Relaxed structures from a DFT study of Sn on S's site in Ge4SeS3 (P-1)

They can include metastable forms and reference structures, such as a clean host or a free molecule. Learned potentials proposed many of the starting structures, and made any amorphous part.

A periodic cell (Ge32S23Se8Sn, charge -2), relaxed in r2SCAN+rVV10:
64
Lattice="2.3529 -11.3034 -0.0003 -11.5463 -0.0593 -0.0006 -3.515 2.8268 -10.6645" pbc="T T T"
Ge -6.817 -7.477 -9.456
Ge -2.265 -1.677 -9.484
Ge -12.577 -7.503 -9.443
Ge -10.283 -4.651 -9.419
Ge -4.473 -4.63 -9.42
Ge -8.009 -1.805 -9.438
Ge -11.541 0.979 -9.439
Ge -5.607 0.975 -9.337
S -13.865 0.605 -9.186
S -9.214 -7.891 -9.117
S -3.39 -7.898 -9.065
S -12.654 -5.054 -9.137
S -6.855 -5.059 -9.116
S -10.389 -2.237 -9.11
S -4.641 -2.174 -9.107
S -8.038 0.592 -9.1
S -9.71 -5.06 -7.055
S -10.934 0.598 -7.071
Se -6.289 -7.849 -6.958
S -3.936 -5.036 -7.042
Se -1.769 -2.093 -6.983
S -5.226 0.616 -6.97
Se -0.561 -7.671 -6.948
Se -7.508 -2.2 -6.946
Ge -9.601 -7.466 -6.753
Ge -3.77 -7.433 -6.712
Ge -7.349 -4.713 -6.744
Ge -1.567 -4.624 -6.704
Ge -10.827 -1.772 -6.737
Ge -4.986 -1.764 -6.735
Ge -8.548 0.921 -6.71
Ge -2.984 1.185 -6.103
Ge -4.383 -9.597 -4.032
Ge -7.683 -6.798 -3.984
Ge -1.86 -6.519 -4.027
Ge -11.078 -3.917 -3.979
Ge -5.334 -3.851 -3.963
Ge -10.026 -9.523 -3.881
Ge -8.869 -1.146 -3.949
Sn -1.785 -9.158 -3.825
Se -5.152 -6.397 -3.766
Ge -3.156 -1.012 -3.828
S -7.604 -9.177 -3.676
Se -10.889 -6.38 -3.726
Se -6.404 -0.79 -3.72
Se -12.198 -0.724 -3.697
S -8.731 -3.523 -3.638
S -3.005 -3.425 -3.63
S -4.675 -9.184 -1.635
S -8.039 -6.355 -1.597
S -2.302 -6.269 -1.638
S -5.804 -3.547 -1.584
S -0.055 -3.499 -1.615
S -9.27 -0.674 -1.593
S 1.196 -9.162 -1.51
S -3.49 -0.702 -1.469
Ge -7.052 -9.536 -1.328
Ge -4.664 -6.767 -1.291
Ge -8.184 -3.938 -1.28
Ge -2.447 -3.876 -1.285
Ge -1.199 -9.565 -1.246
Ge -10.407 -6.796 -1.203
Ge -11.61 -1.168 -1.172
Ge -5.871 -1.121 -1.21

A periodic cell (Ge32S23Se8Sn), relaxed in r2SCAN+rVV10 with forces of up to 0.12 eV/Å left:
64
Lattice="2.3529 -11.3034 -0.0003 -11.5463 -0.0593 -0.0006 -3.515 2.8268 -10.6645" pbc="T T T"
Ge -8.046 -1.789 -9.47
Ge -12.562 -7.466 -9.395
Ge -6.806 -7.432 -9.434
Ge -10.289 -4.639 -9.365
Ge -4.494 -4.64 -9.368
Ge -2.265 -1.768 -9.435
Ge -11.475 1.03 -9.387
Ge -5.667 0.999 -9.375
S -9.194 -7.851 -9.083
S -12.672 -5.047 -9.075
S -6.883 -5.037 -9.09
S -10.415 -2.211 -9.091
S -4.638 -2.212 -9.109
S -13.882 0.607 -9.136
S -8.085 0.624 -9.124
S -3.374 -7.885 -9.043
Se -6.3 -7.831 -6.958
S -9.753 -5.054 -6.997
S -3.97 -5.023 -7.006
Se -7.528 -2.17 -6.97
S -10.992 0.636 -7.035
S -5.155 0.594 -7.02
Se -0.543 -7.798 -6.889
Se -1.784 -2.098 -6.936
Ge -2.758 0.953 -6.771
Ge -9.572 -7.445 -6.693
Ge -3.8 -7.418 -6.679
Ge -7.379 -4.681 -6.714
Ge -1.597 -4.636 -6.679
Ge -10.827 -1.759 -6.725
Ge -5.019 -1.814 -6.73
Ge -8.581 0.943 -6.74
Ge -4.307 -9.714 -4.258
Ge -7.721 -6.773 -3.969
Ge -1.884 -6.499 -4.029
Ge -11.077 -3.904 -3.972
Ge -5.362 -3.839 -3.985
Ge -8.844 -1.174 -3.986
Ge -10.063 -9.521 -3.751
Se -5.188 -6.386 -3.786
Se -6.362 -0.852 -3.755
Ge -3.168 -0.941 -3.79
S -7.648 -9.168 -3.674
Se -10.921 -6.377 -3.711
S -8.727 -3.542 -3.656
S -3.023 -3.368 -3.675
Se -12.189 -0.716 -3.716
Sn -1.801 -9.122 -3.589
S -4.533 -9.196 -1.831
S -2.336 -6.23 -1.655
S -8.084 -6.343 -1.586
S -5.818 -3.539 -1.59
S -0.066 -3.467 -1.61
S -9.249 -0.696 -1.617
Ge -6.933 -9.589 -1.359
S 1.234 -9.146 -1.408
S -3.448 -0.732 -1.427
Ge -4.671 -6.793 -1.336
Ge -8.202 -3.926 -1.292
Ge -2.481 -3.835 -1.32
Ge -10.443 -6.743 -1.197
Ge -11.621 -1.137 -1.236
Ge -5.876 -1.124 -1.203
Ge -1.091 -9.652 -1.033

A periodic cell (Ge32S23Se8Sn, charge +2), relaxed in r2SCAN+rVV10 with forces of up to 0.10 eV/Å left:
64
Lattice="2.3529 -11.3034 -0.0003 -11.5463 -0.0593 -0.0006 -3.515 2.8268 -10.6645" pbc="T T T"
Ge -12.537 -7.44 -9.399
Ge -6.832 -7.366 -9.422
Ge -13.748 -1.867 -9.432
Ge -7.999 -1.823 -9.414
Ge -11.375 1.012 -9.393
Ge -10.316 -4.636 -9.335
Ge -4.538 -4.618 -9.343
Ge -5.586 0.964 -9.347
S -13.774 0.57 -9.151
S -9.181 -7.851 -9.1
S -3.354 -7.896 -9.08
S -6.938 -4.974 -9.065
S -10.385 -2.215 -9.08
S -4.604 -2.206 -9.118
S -8.005 0.607 -9.106
S -12.705 -5.051 -9.014
Se -6.321 -7.784 -6.964
S -9.792 -5.034 -6.989
S -4.025 -5.003 -7
S -10.887 0.625 -7.028
S -5.064 0.609 -7.016
Se -0.541 -7.827 -6.935
Se -7.503 -2.11 -6.916
Se -1.742 -2.106 -6.914
Ge -2.677 0.94 -6.788
Ge -8.523 0.99 -6.789
Ge -9.589 -7.434 -6.706
Ge -3.825 -7.389 -6.71
Ge -7.423 -4.64 -6.68
Ge -1.654 -4.629 -6.652
Ge -10.763 -1.786 -6.729
Ge -4.972 -1.796 -6.734
Ge -4.856 -9.295 -4.214
Ge -2.102 -6.577 -4.107
Ge -7.816 -6.742 -3.952
Ge -11.129 -3.914 -4.016
Ge -5.351 -3.763 -4.033
Ge -8.861 -1.099 -3.986
Ge -9.976 -9.601 -3.852
Se -11.119 -6.471 -3.785
Ge -2.955 -1.065 -3.848
Se -6.212 -0.426 -3.798
Se -5.298 -6.304 -3.749
S -8.747 -3.488 -3.721
S -2.94 -3.482 -3.72
Se -11.993 -0.802 -3.711
S -7.596 -9.161 -3.611
Sn -2.163 -9.38 -3.331
S -4.558 -9.061 -1.762
S -2.405 -6.35 -1.71
S -5.832 -3.446 -1.672
S -8.213 -6.296 -1.611
S -0.007 -3.562 -1.622
S -9.137 -0.727 -1.594
S 1.236 -9.165 -1.498
S -3.302 -0.891 -1.458
Ge -8.246 -3.863 -1.361
Ge -4.754 -6.673 -1.265
Ge 0.969 -6.701 -1.27
Ge -2.41 -3.922 -1.339
Ge -6.949 -9.646 -1.227
Ge -11.521 -1.217 -1.187
Ge -5.781 -1.067 -1.247
Ge -0.967 -9.85 -0.836

A periodic cell (Ge32S23Se8Sn, charge +4), relaxed in r2SCAN+rVV10:
64
Lattice="2.3529 -11.3034 -0.0003 -11.5463 -0.0593 -0.0006 -3.515 2.8268 -10.6645" pbc="T T T"
Ge -2.395 -1.656 -9.771
Ge -6.934 -7.221 -9.613
Ge -12.48 -7.412 -9.395
Ge -8.031 -1.829 -9.397
Ge -11.462 1.042 -9.443
Ge -5.646 0.993 -9.372
Ge -10.269 -4.64 -9.29
Ge -4.551 -4.522 -9.298
S -9.246 -7.818 -9.15
S -3.352 -7.848 -9.118
S -4.69 -2.105 -9.135
S -13.86 0.652 -9.13
S -8.061 0.657 -9.112
S -12.665 -5.037 -9.017
S -6.945 -4.876 -9.03
S -10.392 -2.226 -9.033
Se -6.42 -7.685 -7.044
S -4.018 -4.934 -6.956
Se -1.676 -2.162 -6.972
S -10.941 0.633 -7.006
S -5.162 0.704 -7.038
Se -0.57 -7.817 -6.894
S -9.764 -5.027 -6.937
Se -7.515 -2.07 -6.903
Ge -8.699 1.161 -6.944
Ge -5.021 -1.705 -6.76
Ge -2.788 0.997 -6.78
Ge -9.595 -7.427 -6.705
Ge -3.933 -7.305 -6.671
Ge -1.605 -4.694 -6.665
Ge -10.7 -1.807 -6.676
Ge -7.399 -4.615 -6.623
Ge -5.141 -9.63 -4.724
Ge -2.691 -1.441 -4.694
Ge -9.762 -9.683 -3.954
Ge -5.253 -3.861 -4.014
Ge -7.669 -6.8 -3.923
Ge -2.058 -6.417 -3.866
Ge -11.063 -3.972 -3.926
Ge -9.075 -1.211 -3.926
Se -6.449 -0.528 -3.888
S -2.781 -3.759 -3.765
Se -11.09 -6.477 -3.736
Se -5.203 -6.365 -3.675
S -8.711 -3.568 -3.675
Se -11.96 -0.874 -3.683
S -7.288 -9.259 -3.562
Sn -2.468 -9.702 -3.183
S -3.65 -0.406 -1.764
S 1.293 -9.158 -1.58
S -8.086 -6.37 -1.588
S -5.741 -3.455 -1.64
S -2.324 -6.254 -1.478
S 0.045 -3.549 -1.482
S -9.188 -0.793 -1.511
S -4.378 -9.125 -1.424
Ge -10.45 -6.83 -1.27
Ge -8.133 -3.955 -1.334
Ge -2.397 -3.835 -1.294
Ge -5.932 -1.072 -1.263
Ge -6.784 -9.704 -1.065
Ge -4.669 -6.713 -1.139
Ge -11.553 -1.179 -1.097
Ge -0.848 -9.725 -0.441

A periodic cell (Ge32S23Se8Sn, charge -1, atomic moments summing to 0.6 μB), relaxed in r2SCAN+rVV10 with forces of up to 0.14 eV/Å left:
64
Lattice="2.3529 -11.3034 -0.0003 -11.5463 -0.0593 -0.0006 -3.515 2.8268 -10.6645" pbc="T T T"
Ge -12.596 -7.452 -9.455
Ge -6.807 -7.458 -9.446
Ge -10.287 -4.637 -9.387
Ge -4.485 -4.636 -9.395
Ge -8.041 -1.796 -9.449
Ge -2.282 -1.709 -9.436
Ge -11.515 1.014 -9.377
Ge -5.678 1.015 -9.389
S -9.204 -7.868 -9.089
S -3.404 -7.871 -9.057
S -6.869 -5.054 -9.099
S -12.668 -5.027 -9.096
S -10.412 -2.219 -9.082
S -4.646 -2.19 -9.1
S -13.901 0.632 -9.083
S -8.087 0.61 -9.096
Se -0.56 -7.725 -6.955
S -9.735 -5.052 -7.019
S -3.96 -5.029 -7.015
S -10.98 0.625 -7.023
S -5.208 0.615 -7.018
Se -6.304 -7.822 -6.947
Se -7.53 -2.17 -6.947
Se -1.792 -2.085 -6.939
Ge -9.587 -7.447 -6.711
Ge -3.791 -7.423 -6.687
Ge -7.366 -4.685 -6.724
Ge -1.596 -4.628 -6.677
Ge -10.84 -1.762 -6.711
Ge -5.021 -1.788 -6.721
Ge -8.573 0.956 -6.7
Ge -2.863 1.056 -6.606
Ge -4.286 -9.659 -4.144
Ge -7.673 -6.801 -3.966
Ge -1.847 -6.571 -4.047
Ge -11.076 -3.902 -3.964
Ge -5.323 -3.87 -3.961
Ge -8.862 -1.158 -3.95
Ge -10.037 -9.502 -3.819
Sn -1.681 -9.215 -3.824
Se -5.15 -6.411 -3.764
Ge -3.178 -0.988 -3.808
S -7.586 -9.182 -3.659
Se -10.893 -6.368 -3.726
Se -6.39 -0.831 -3.738
Se -12.213 -0.707 -3.716
S -8.726 -3.534 -3.65
S -2.991 -3.433 -3.64
S -4.599 -9.214 -1.726
S -2.286 -6.29 -1.657
S -8.057 -6.348 -1.588
S -5.81 -3.544 -1.581
S -0.058 -3.467 -1.599
S -9.271 -0.697 -1.589
S 1.211 -9.131 -1.458
S -3.476 -0.72 -1.441
Ge -6.977 -9.567 -1.332
Ge -4.633 -6.809 -1.303
Ge -8.192 -3.933 -1.292
Ge -2.459 -3.895 -1.302
Ge -1.162 -9.594 -1.205
Ge -10.424 -6.753 -1.208
Ge -11.636 -1.132 -1.223
Ge -5.878 -1.124 -1.207

A periodic cell (Ge32S23Se8Sn, charge +1, atomic moments summing to 0.6 μB), relaxed in r2SCAN+rVV10:
64
Lattice="2.3529 -11.3034 -0.0003 -11.5463 -0.0593 -0.0006 -3.515 2.8268 -10.6645" pbc="T T T"
Ge -8.051 -1.805 -9.469
Ge -12.566 -7.482 -9.375
Ge -6.821 -7.421 -9.434
Ge -4.525 -4.63 -9.374
Ge -2.251 -1.799 -9.427
Ge -11.441 0.999 -9.379
Ge -5.678 1.003 -9.398
Ge -10.291 -4.666 -9.339
S -13.851 0.572 -9.15
S -9.186 -7.877 -9.068
S -3.383 -7.878 -9.067
S -6.908 -5.026 -9.082
S -10.417 -2.237 -9.086
S -4.637 -2.214 -9.115
S -8.087 0.618 -9.144
S -12.672 -5.08 -8.999
S -5.15 0.595 -7.051
Se -6.317 -7.83 -6.969
S -9.758 -5.073 -6.985
S -4.006 -5.02 -7.019
Se -7.54 -2.161 -6.968
S -10.971 0.606 -7.023
Se -0.55 -7.845 -6.877
Se -1.779 -2.126 -6.909
Ge -8.571 0.94 -6.764
Ge -2.756 0.914 -6.794
Ge -9.572 -7.467 -6.68
Ge -3.822 -7.421 -6.715
Ge -7.387 -4.674 -6.699
Ge -10.81 -1.792 -6.718
Ge -5.033 -1.806 -6.734
Ge -1.659 -4.647 -6.645
Ge -4.374 -9.654 -4.289
Ge -7.715 -6.773 -3.968
Ge -1.866 -6.515 -3.97
Ge -11.048 -3.858 -3.976
Ge -5.346 -3.829 -3.992
Ge -8.829 -1.166 -4.005
Ge -10.011 -9.528 -3.773
Se -5.195 -6.366 -3.781
Ge -3.083 -0.991 -3.817
Se -6.345 -0.793 -3.794
S -7.61 -9.173 -3.68
Sn -1.786 -9.24 -3.714
Se -10.942 -6.36 -3.731
S -8.697 -3.539 -3.67
S -2.972 -3.413 -3.688
Se -12.139 -0.726 -3.702
S -4.498 -9.184 -1.852
S -8.092 -6.338 -1.588
S -2.328 -6.239 -1.64
S -5.798 -3.507 -1.61
S -0.021 -3.482 -1.604
S -9.2 -0.702 -1.622
S -3.429 -0.702 -1.464
Ge -6.896 -9.6 -1.364
S 1.257 -9.119 -1.425
Ge -4.679 -6.798 -1.325
Ge -8.181 -3.913 -1.301
Ge -2.432 -3.828 -1.309
Ge -10.446 -6.723 -1.202
Ge -11.559 -1.144 -1.204
Ge -5.86 -1.086 -1.236
Ge -1.055 -9.601 -1.074

A periodic cell (Ge32S23Se8Sn, charge +1, atomic moments summing to 1.9 μB), relaxed in r2SCAN+rVV10:
64
Lattice="2.3529 -11.3034 -0.0003 -11.5463 -0.0593 -0.0006 -3.515 2.8268 -10.6645" pbc="T T T"
Ge -1.065 -7.395 -9.455
Ge -6.816 -7.421 -9.435
Ge -10.298 -4.648 -9.366
Ge -4.523 -4.618 -9.385
Ge -8.022 -1.795 -9.419
Ge -2.232 -1.783 -9.432
Ge -11.411 0.992 -9.372
Ge -5.667 1.014 -9.376
S -9.179 -7.885 -9.097
S -3.422 -7.859 -9.102
S -6.907 -5.014 -9.081
S -10.397 -2.228 -9.081
S -4.623 -2.192 -9.11
S -13.809 0.577 -9.142
S -8.052 0.624 -9.05
S -12.686 -5.051 -9.048
Se -6.329 -7.8 -6.954
Se -0.544 -7.788 -6.975
S -9.757 -5.056 -7.016
S -4.003 -5.009 -7.029
S -10.907 0.598 -6.998
S -5.114 0.624 -7.033
Se -7.517 -2.15 -6.934
Se -1.753 -2.114 -6.917
Ge -2.741 0.988 -6.761
Ge -9.583 -7.451 -6.724
Ge -3.819 -7.406 -6.744
Ge -7.388 -4.674 -6.703
Ge -1.648 -4.639 -6.676
Ge -10.777 -1.807 -6.71
Ge -4.998 -1.784 -6.734
Ge -8.54 0.99 -6.69
Ge -4.335 -9.592 -4.001
Sn -1.61 -9.273 -3.991
Ge -7.703 -6.791 -3.971
Ge -1.9 -6.542 -3.967
Ge -11.085 -3.868 -3.971
Ge -5.331 -3.852 -3.981
Ge -8.902 -1.158 -3.964
Ge -9.914 -9.561 -3.893
Ge -3.082 -1.067 -3.867
Se -10.972 -6.375 -3.751
Se -5.193 -6.383 -3.756
Se -6.413 -0.741 -3.758
S -7.523 -9.198 -3.658
S -8.729 -3.533 -3.668
S -2.954 -3.483 -3.663
Se -12.14 -0.762 -3.714
S -4.611 -9.176 -1.659
S -8.099 -6.35 -1.601
S -2.327 -6.292 -1.624
S -5.809 -3.506 -1.609
S -0.025 -3.504 -1.594
S -9.243 -0.72 -1.588
S 1.209 -9.146 -1.519
S -3.464 -0.723 -1.498
Ge -6.997 -9.604 -1.29
Ge -4.696 -6.749 -1.268
Ge -8.197 -3.926 -1.306
Ge -2.421 -3.877 -1.282
Ge -1.152 -9.62 -1.215
Ge -10.459 -6.767 -1.227
Ge -11.598 -1.16 -1.19
Ge -5.879 -1.101 -1.229

A periodic cell (Ge32S23Se8Sn, charge +3, atomic moments summing to 0.6 μB), relaxed in r2SCAN+rVV10 with forces of up to 0.10 eV/Å left:
64
Lattice="2.3529 -11.3034 -0.0003 -11.5463 -0.0593 -0.0006 -3.515 2.8268 -10.6645" pbc="T T T"
Ge -5.703 1.024 -9.459
Ge -12.539 -7.454 -9.431
Ge -6.906 -7.332 -9.414
Ge -13.721 -1.926 -9.448
Ge -8.011 -1.795 -9.408
Ge -11.316 1.017 -9.426
Ge -10.296 -4.632 -9.33
Ge -4.591 -4.572 -9.34
S -13.713 0.523 -9.256
S -3.421 -7.827 -9.154
S -9.233 -7.852 -9.086
S -10.386 -2.209 -9.063
S -4.598 -2.176 -9.09
S -8.034 0.652 -9.086
S -12.685 -5.079 -9.028
S -6.97 -4.936 -9.034
Se -6.392 -7.753 -6.952
S -9.806 -5.024 -6.978
S -4.039 -4.965 -7.004
S -10.877 0.626 -7.029
S -4.924 0.625 -7.003
Se -0.55 -7.895 -6.937
Se -7.496 -2.084 -6.916
Se -1.726 -2.139 -6.911
Ge -2.453 0.877 -6.93
Ge -9.599 -7.418 -6.678
Ge -3.945 -7.318 -6.706
Ge -1.633 -4.668 -6.682
Ge -10.746 -1.785 -6.702
Ge -4.961 -1.826 -6.691
Ge -8.518 1.024 -6.74
Ge -7.439 -4.618 -6.643
Sn -2.036 -9.65 -4.564
Ge -11.088 -3.898 -4.002
Ge -5.294 -3.823 -4.016
Ge -8.879 -1.145 -4.019
Ge -9.946 -9.595 -3.876
Ge -4.814 -9.382 -3.941
Ge -7.785 -6.769 -3.94
Ge -2.08 -6.44 -3.879
Ge -2.939 -1.178 -3.9
Se -11.121 -6.444 -3.761
Se -5.268 -6.347 -3.756
Se -6.324 -0.519 -3.787
S -2.85 -3.662 -3.688
S -8.705 -3.525 -3.719
Se -12.034 -0.801 -3.732
S -7.529 -9.189 -3.608
S -5.787 -3.451 -1.669
S -4.608 -9.084 -1.601
S -8.163 -6.313 -1.6
S 0.038 -3.56 -1.607
S -9.155 -0.74 -1.612
S 1.231 -9.135 -1.516
S -2.376 -6.362 -1.534
S -3.36 -0.813 -1.532
Ge -8.192 -3.878 -1.359
Ge 1.018 -6.699 -1.254
Ge -2.36 -3.929 -1.273
Ge -5.794 -1.055 -1.273
Ge -6.981 -9.641 -1.194
Ge -4.786 -6.668 -1.225
Ge -11.498 -1.213 -1.208
Ge -0.932 -9.795 -0.627

A periodic cell (Ge32S23Se8Sn, charge -2), relaxed in r2SCAN+rVV10:
64
Lattice="2.3529 -11.3034 -0.0003 -11.5463 -0.0593 -0.0006 -3.515 2.8268 -10.6645" pbc="T T T"
Ge -1.18 -7.582 -9.498
Ge -6.924 -7.395 -9.439
Ge -10.152 -4.58 -9.406
Ge -13.694 -1.942 -9.366
Ge -8.001 -1.772 -9.416
Ge -5.715 1.035 -9.356
Ge -11.496 1.051 -9.392
Sn -12.779 -5.006 -9.199
Ge -4.356 -4.714 -9.223
S -3.54 -7.912 -9.056
S -9.292 -7.834 -9.087
S -6.89 -5.011 -9.08
S -4.504 -2.297 -9.072
S -10.331 -2.162 -9.091
S -13.817 0.538 -9.077
S -8.078 0.622 -9.061
Se -0.642 -7.808 -7
S -9.757 -4.994 -7.031
S -10.935 0.629 -7.031
S -5.116 0.581 -7.017
Se -6.416 -7.81 -6.939
S -4.072 -5.021 -6.857
Se -7.447 -2.173 -6.937
Se -1.709 -2.092 -6.851
Ge -9.709 -7.383 -6.675
Ge -3.905 -7.434 -6.657
Ge -7.372 -4.711 -6.732
Ge -10.748 -1.772 -6.712
Ge -4.946 -1.803 -6.719
Ge -8.585 0.988 -6.699
Ge -2.735 0.991 -6.72
Ge -1.656 -4.62 -6.573
Ge -9.952 -9.502 -4.009
Ge -4.13 -9.49 -3.969
Ge -7.711 -6.736 -3.979
Ge -1.849 -6.715 -4.042
Ge -11.126 -3.933 -4.049
Ge -5.337 -3.851 -3.978
Ge -3.124 -1.067 -3.976
Ge -8.923 -1.112 -3.938
Se -10.93 -6.4 -3.821
Se -12.168 -0.729 -3.796
S -1.758 -9.166 -3.688
S -7.565 -9.142 -3.677
Se -5.188 -6.375 -3.736
S -8.733 -3.497 -3.676
S -2.982 -3.464 -3.655
Se -6.406 -0.711 -3.736
S -0.057 -3.476 -1.667
S -4.621 -9.162 -1.6
S 1.148 -9.179 -1.648
S -8.012 -6.294 -1.608
S -2.27 -6.301 -1.647
S -5.801 -3.493 -1.604
S -9.31 -0.656 -1.577
S -3.499 -0.647 -1.591
Ge -7.03 -9.528 -1.304
Ge -1.229 -9.517 -1.332
Ge -8.202 -3.902 -1.324
Ge -2.389 -3.913 -1.311
Ge -4.648 -6.736 -1.216
Ge -5.866 -1.083 -1.249
Ge -0.157 -1.042 -1.247
Ge -10.303 -6.842 -0.917

A periodic cell (Ge32S23Se8Sn), relaxed in r2SCAN+rVV10:
64
Lattice="2.3529 -11.3034 -0.0003 -11.5463 -0.0593 -0.0006 -3.515 2.8268 -10.6645" pbc="T T T"
Ge -1.282 -7.513 -9.675
Ge -6.812 -7.442 -9.456
Ge -10.19 -4.496 -9.527
Ge -8.025 -1.744 -9.419
Ge -11.437 0.974 -9.398
Ge -5.743 1.067 -9.359
S -9.198 -7.892 -9.161
Ge -4.381 -4.622 -9.16
Ge -2.18 -1.886 -9.194
S -3.576 -7.861 -9.063
S -6.811 -5.019 -9.103
S -10.372 -2.13 -9.085
S -13.817 0.507 -9.119
S -8.097 0.638 -9.06
Sn -12.754 -5.004 -8.955
S -4.549 -2.214 -9.028
Se -0.595 -7.702 -7.152
S -9.744 -5.036 -7.161
S -10.926 0.609 -7.007
S -5.152 0.656 -7.013
Se -6.383 -7.807 -6.934
Se -7.509 -2.158 -6.927
Ge -9.643 -7.422 -6.833
S -4.158 -4.949 -6.81
Ge -2.788 1.083 -6.768
Ge -7.393 -4.695 -6.742
Se -1.777 -1.991 -6.723
Ge -10.752 -1.781 -6.684
Ge -5.017 -1.739 -6.662
Ge -8.563 0.981 -6.685
Ge -3.896 -7.4 -6.645
Ge -1.836 -4.486 -6.358
Ge -9.87 -9.591 -4.034
Ge -4.158 -9.507 -3.981
Ge -7.645 -6.8 -3.997
Ge -1.922 -6.724 -3.989
Ge -11.088 -3.917 -3.994
Se -10.927 -6.457 -3.885
Ge -5.334 -3.869 -3.93
Ge -8.894 -1.121 -3.938
Ge -3.1 -1.064 -3.91
S -7.506 -9.203 -3.669
S -1.777 -9.143 -3.734
Se -5.147 -6.399 -3.722
S -8.713 -3.527 -3.688
Se -12.122 -0.8 -3.717
Se -6.38 -0.726 -3.742
S -2.965 -3.464 -3.598
S 1.13 -9.143 -1.685
S -4.587 -9.183 -1.599
S -8.091 -6.36 -1.634
S -2.197 -6.344 -1.61
S 0.027 -3.584 -1.63
S -5.826 -3.516 -1.574
S -9.255 -0.713 -1.565
S -3.509 -0.629 -1.559
Ge -1.264 -9.509 -1.368
Ge -10.5 -6.773 -1.409
Ge -6.985 -9.585 -1.293
Ge -2.335 -3.952 -1.264
Ge -8.216 -3.933 -1.327
Ge -4.609 -6.774 -1.193
Ge -11.619 -1.184 -1.191
Ge -5.884 -1.088 -1.243

A periodic cell (Ge32S23Se8Sn, atomic moments summing to 1.2 μB), relaxed in r2SCAN+rVV10 with forces of up to 0.11 eV/Å left:
64
Lattice="2.3529 -11.3034 -0.0003 -11.5463 -0.0593 -0.0006 -3.515 2.8268 -10.6645" pbc="T T T"
Ge -1.228 -7.528 -9.555
Ge -6.852 -7.434 -9.442
Ge -10.21 -4.473 -9.373
Ge -13.724 -1.908 -9.35
Ge -7.987 -1.748 -9.407
Ge -11.467 1.019 -9.386
Ge -5.71 1.007 -9.356
Ge -4.429 -4.655 -9.293
S -9.229 -7.852 -9.123
S -3.528 -7.919 -9.08
Sn -12.832 -4.962 -9.139
S -6.866 -5.021 -9.071
S -4.543 -2.249 -9.076
S -10.33 -2.126 -9.071
S -13.829 0.562 -9.084
S -8.072 0.632 -9.059
Se -0.609 -7.759 -7.06
S -9.717 -5.004 -7.067
S -10.934 0.637 -7.011
S -5.131 0.602 -7.008
Se -6.36 -7.803 -6.933
S -4.018 -5.032 -6.906
Se -7.475 -2.159 -6.924
Ge -9.657 -7.415 -6.771
Se -1.749 -2.042 -6.823
Ge -3.847 -7.448 -6.681
Ge -7.348 -4.686 -6.708
Ge -4.971 -1.787 -6.701
Ge -10.771 -1.748 -6.667
Ge -8.567 0.988 -6.686
Ge -2.763 1.029 -6.726
Ge -1.684 -4.543 -6.407
Ge -9.897 -9.559 -4.024
Ge -4.158 -9.515 -3.988
Ge -7.672 -6.79 -3.987
Ge -1.933 -6.718 -3.992
Ge -11.106 -3.894 -3.986
Ge -5.347 -3.862 -3.943
Ge -8.886 -1.124 -3.946
Ge -3.1 -1.062 -3.949
Se -10.958 -6.42 -3.826
S -7.527 -9.187 -3.67
S -1.784 -9.133 -3.723
Se -5.179 -6.387 -3.689
S -8.726 -3.525 -3.673
Se -12.129 -0.767 -3.732
Se -6.37 -0.735 -3.748
S -2.978 -3.468 -3.644
S 1.125 -9.132 -1.667
S -4.597 -9.192 -1.601
S -8.105 -6.351 -1.621
S -2.286 -6.322 -1.607
S -5.818 -3.512 -1.583
S -0.023 -3.541 -1.621
S -9.26 -0.71 -1.572
S -3.502 -0.636 -1.587
Ge -1.26 -9.518 -1.359
Ge -6.999 -9.588 -1.298
Ge -10.488 -6.775 -1.321
Ge -8.211 -3.926 -1.31
Ge -2.393 -3.91 -1.292
Ge -4.661 -6.795 -1.184
Ge -11.629 -1.15 -1.198
Ge -5.876 -1.086 -1.249

A periodic cell (Ge32S23Se8Sn, charge +2), relaxed in r2SCAN+rVV10 with forces of up to 0.10 eV/Å left:
64
Lattice="2.3529 -11.3034 -0.0003 -11.5463 -0.0593 -0.0006 -3.515 2.8268 -10.6645" pbc="T T T"
Ge -1.551 -7.394 -10.306
Ge -4.736 -4.428 -9.863
Ge -6.818 -7.445 -9.422
Ge -2.273 -1.746 -9.357
Ge -5.752 0.945 -9.374
Ge -8.054 -1.762 -9.349
Ge -11.431 1.03 -9.332
S -3.59 -7.979 -9.228
S -9.194 -7.857 -9.077
S -6.947 -4.998 -9.122
Ge -10.213 -4.535 -9.133
S -4.684 -2.096 -9.144
S -13.86 0.638 -9.129
S -10.404 -2.195 -8.986
S -8.119 0.626 -9.037
Sn -12.812 -5.382 -8.666
S -3.573 -5.058 -7.277
Se -0.55 -7.459 -7.008
S -5.16 0.674 -7.007
Se -6.266 -7.733 -6.929
S -9.525 -5.021 -6.881
Se -7.513 -2.124 -6.883
S -10.929 0.665 -6.94
Ge -3.684 -7.458 -6.832
Se -1.809 -1.927 -6.798
Ge -2.829 1.213 -6.808
Ge -9.549 -7.429 -6.717
Ge -7.154 -4.641 -6.719
Ge -5.014 -1.739 -6.719
Ge -8.544 1.036 -6.657
Ge -10.818 -1.722 -6.595
Ge -1.838 -4.257 -5.721
Ge -9.797 -9.695 -4.105
Ge -4.21 -9.521 -4.001
Ge -1.861 -6.779 -3.963
Ge -3.084 -1.013 -3.963
Ge -7.658 -6.855 -3.93
Ge -10.964 -3.998 -3.929
Ge -5.439 -3.869 -3.91
Ge -8.848 -1.211 -3.945
S -1.797 -9.151 -3.744
Se -10.908 -6.526 -3.739
Se -5.162 -6.382 -3.689
Se -12.098 -0.872 -3.672
Se -6.36 -0.739 -3.741
S -7.489 -9.27 -3.646
S -8.598 -3.622 -3.632
S -3.003 -3.449 -3.645
S 1.063 -9.176 -1.664
S -4.607 -9.205 -1.608
S 0.097 -3.722 -1.558
S -9.211 -0.799 -1.554
S -3.518 -0.652 -1.6
S -8.073 -6.435 -1.539
S -2.315 -6.37 -1.515
S -5.785 -3.525 -1.544
Ge -1.366 -9.569 -1.391
Ge -6.982 -9.685 -1.276
Ge -10.443 -6.802 -1.271
Ge -8.165 -3.986 -1.25
Ge -4.752 -6.803 -1.182
Ge -2.267 -3.962 -1.156
Ge -11.546 -1.302 -1.173
Ge -5.895 -1.102 -1.235
